Computed values

* SnRuFeMn (I4̄m2, No. 119): DFT-r2SCAN net magnetic moment μ 0.00 μ_B/atom
* luzonite-type In₀.₂₅Ga₀.₇₅As: r2SCAN+rVV10 net magnetic moment μ 0.00 μ_B/atom
* CdCo₂NbP₃ (Pm, No. 6): r2SCAN+rVV10 (remark: the magnetic order is undecided) net magnetic moment μ 0.04 μ_B/atom
* In₃YO₆ (P2/c, No. 13): DFT-r2SCAN net magnetic moment μ 0.00 μ_B/atom
* Co₃CuO₄ (P3̄m1, No. 164): r2SCAN+U net magnetic moment μ 0.25 μ_B/atom
* La₄AsO₂ (Cmcm, No. 63): r2SCAN+rVV10 (remark: the magnetic order is undecided) net magnetic moment μ 0.10 μ_B/atom
* Fe₃BiO₆ (P2₁2₁2₁, No. 19): r2SCAN+U+rVV10 net magnetic moment μ 0.50 μ_B/atom
* Ga₂Fe₂Te₅ (Cmcm, No. 63): r2SCAN+rVV10 net magnetic moment μ 0.00 μ_B/atom